DFT results

r²SCAN+SOC predicts that gold incorporated on the titanium sublattice (Au_{Ti}) in titanium monosulfide (P6_3/mmc, #194) (1 in 18) has a substitutional energy of 4.07 eV.
GGA-PBEsol gives cadmium incorporated on the thallium sublattice (Cd_{Tl}) in Fr2AgTlI6 (Fm-3m, #225) (1 in 4) (remark: doubtful) a substitutional energy of -0.01 eV.
PET-MAD-S 1.6 (machine-learned potential) gives aluminum incorporated on the palladium sublattice (Al_{Pd}) (site 1 of 4) in Pd20Te7 (R-3, #148) (1 in 20) a substitutional energy of -0.81 eV.
r²SCAN+SOC gives gold incorporated on the silver sublattice (Au_{Ag}) (site 3 of 3) in Ag3Cu (P4/nmm, #129) (1 in 24) (remark: doubtful: it includes the strain energy of another functional's geometry) a substitutional energy of -0.35 eV.
DFT-LDA gives antimony incorporated on the tin sublattice (Sb_{Sn}) (site 3 of 3) in Mg6Sn5Bi (C2/m, #12) (1 in 10) (remark: doubtful: it includes the strain energy of another functional's geometry) a substitutional energy of 0.06 eV.
optB88-vdW gives Zr substituting for Nb (3-fold site) in Nb3GaC2 (P63/mmc) (1 in 24) (remark: doubtful: it includes the strain energy of another functional's geometry) a substitutional energy of -0.56 eV.
SevenNet-0+D3(BJ) (machine-learned potential) gives chlorine incorporated on the oxygen sublattice (Cl_{O}) in Na2Ba2UO2S4 (P-1, #2) (1 in 6) a substitutional energy of 1.92 eV.
SG4 predicts that antimony incorporated on the lead sublattice (Sb_{Pb}) (site 2 of 4) in Pb4Cd2SnTe7 (Cm, #8) (1 in 12) has a substitutional energy of 0.77 eV.
GGA-PBEsol gives phosphorus incorporated on the oxygen sublattice (P_{O}) in Mg3ZnO4 (P-43m, #215) (1 in 16) a substitutional energy of 6.82 eV.
vdW-DF3-opt1 gives Hf substituting for Y in YIrBi (P31m) (1 in 9) (remark: doubtful: it includes the strain energy of another functional's geometry) a substitutional energy of 0.65 eV.
GGA-PBEsol gives Au substituting for Ni (10-fold site) in CoNi3GeSi3 (Pmm2) (1 in 12) a substitutional energy of 1.66 eV.
rVV10 predicts that Ge substituting for S (2-fold site) in stibnite Sb2S3 (Pnma) (1 in 24) has a substitutional energy of 1.65 eV.
HSE gives Lu substituting for Sb (site 1 of 2) in hexagonal GeSb4Te7 (P-3m1) (1 in 12) (remark: doubtful: it includes the strain energy of another functional's geometry) a substitutional energy of -3.56 eV.
r²SCAN+rVV10 gives zinc incorporated on the silver sublattice (Zn_{Ag}) in Hf2AgCu (P4mm, #99) (1 in 8) a substitutional energy of -0.06 eV.
MACE-MPA-0 (machine-learned potential) gives a bromine substitutional on arsenic in cubic AlAs (on 1 of 27 sublattice sites) a substitutional energy of 0.43 eV.
PET-OMat-S (machine-learned potential) gives Ti substituting for Nb in NbSi2 (P3112) (1 in 9) a substitutional energy of -0.02 eV.
r²SCAN predicts that Te substituting for I in RbSr2O6I (R-3) (1 in 4) has a substitutional energy of -1.18 eV.
PBEsol+D3 gives iodine incorporated on the tellurium sublattice (I_{Te}) (site 2 of 2) in In4Te2SeS (R3m, #160) (1 in 8) (remark: doubtful: it includes the strain energy of another functional's geometry) a substitutional energy of 0.03 eV.
WC predicts that Au substituting for Zr in monoclinic ZrO2 (P21/c) (1 in 8) (remark: doubtful: it includes the strain energy of another functional's geometry) has a substitutional energy of 12.31 eV.
r²SCAN-L gives bismuth incorporated on the silicon sublattice (Bi_{Si}) in SiGe (Pmmn, #59) (1 in 16) (remark: doubtful: it includes the strain energy of another functional's geometry) a substitutional energy of 1.52 eV.
r²SCAN+D3(BJ)-ATM gives selenium incorporated on the sulfur sublattice (Se_{S}) in InSbS (C2/m, #12) (1 in 12) a substitutional energy of 0.17 eV.
r²SCAN predicts that barium incorporated on the strontium sublattice (Ba_{Sr}) (15-fold site) in Sr3Ir2Ga4 (C2/m, #12) (1 in 12) has a substitutional energy of 0.38 eV.
MACE-MPA-0 (machine-learned potential) predicts that silver incorporated on the potassium sublattice (Ag_{K}) in Rb2KRhF6 (Fm-3m, #225) (1 in 4) has a substitutional energy of 3.71 eV.
GGA-PBEsol gives La substituting for Ba in BaPt4Si4 (I4/m) (1 in 4) a substitutional energy of 0.07 eV.
HSE predicts that zinc incorporated on the indium sublattice (Zn_{In}) in CaAu2In (P6_3/mmc, #194) (1 in 8) has a substitutional energy of 0.24 eV.
optB88-vdW gives Nb substituting for Ti in TiTaWAl (F-43m) (1 in 8) (remark: doubtful: it includes the strain energy of another functional's geometry) a substitutional energy of 0.71 eV.
HSE06+D3(BJ) gives ruthenium incorporated on the tantalum sublattice (Ru_{Ta}) (site 1 of 3) in tantalum diselenide (P-6m2, #187) (1 in 16) (remark: doubtful: the cells may differ in a second way, such as a distortion that only some of them made, so their differences needn't come from the stated change) a substitutional energy of 0.29 eV.
PET-OMat-S (machine-learned potential) predicts that Nb substituting for Sc in ScFe4Ga (F-43m) (1 in 4) has a substitutional energy of 0.13 eV.
r²SCAN predicts that iridium incorporated on the tin sublattice (Ir_{Sn}) in strontium orthostannate (P4_2/ncm, #138) (1 in 4) has a substitutional energy of 3.47 eV.
r²SCAN+D3(BJ) predicts that I substituting for Te (site 1 of 2) in Pt4SSe5Te2 (P3m1) (1 in 6) has a substitutional energy of 0.62 eV.
r²SCAN+SOC predicts that Bi substituting for Sn (site 1 of 3) in Ir5Sn7 (I4mm) (1 in 21) (remark: doubtful: it includes the strain energy of another functional's geometry) has a substitutional energy of 0.81 eV.
HSE predicts that lithium incorporated on the palladium sublattice (Li_{Pd}) (site 1 of 5) in Pd7Ag5 (Pmm2, #25) (1 in 21) has a substitutional energy of -0.96 eV.